Simulation summary

Pd2Nb (I4/mmm, #139), (100) surface plane, 5.0 Å thick film by GGA-PBEsol => surface energy 2.49 J/m²